[PBEsol ΔSCF on r²SCAN+rVV10 geometries] low-cristobalite SiO2 (101) facet carrying trimethylsilyloxy groups at 2.4/nm² and OH at 2.4/nm², surface O atom (bonded to 2 Si, and to S of the adsorbate; 2.7 Å below the adsorbate-free surface's top heavy atom) beside adsorbed atomic S, adsorbed at an areal density of 0.61/nm² (remark: its lab check passed, but had no case like this; one of several forms of this termination; at best metastable, as a reacted form is lower): O 1s binding energy (referenced to the vacuum level of the adsorbate-free surface, calibrated to one measured line) = 538.82 eV, O 1s relative binding energy (substrate line set to zero) = 1.60 eV
[PBEsol ΔSCF on r²SCAN+rVV10 geometries] amine-functionalized monoclinic HfO2(001) bearing 3.8 bridging NH2 and 3.8 bridging OH groups per square nanometer, O atom (bonded to C) of intact adsorbed CO, adsorbed at an areal density of 0.95/nm² (remark: its lab check passed, but had no case like this; the surface is metastable, as it has a lower form; less sure, as electrons probably drifted into a level that the hole pulls down): O 1s binding energy (referenced to the vacuum level of the adsorbate-free surface, calibrated to one measured line) = 539.55 eV, O 1s relative binding energy (substrate line set to zero) = 4.74 eV